{"compound": "Al2GeS", "space_group": "I-42d", "method": "r²SCANh", "cell volume per atom [Å^3/atom]": 22}
{"compound": "CrMnB3", "space_group": "Cmcm", "method": "DFT-r2SCAN", "cell volume per atom [Å^3/atom]": 8}
{"compound": "Ba2Y2Zn8O13", "space_group": "Cm", "method": "DFT-r2SCAN", "cell volume per atom [Å^3/atom]": 14}
{"compound": "Sr3Hf2O7", "space_group": "Ccce", "method": "r²SCAN+rVV10", "cell volume per atom [Å^3/atom]": 14}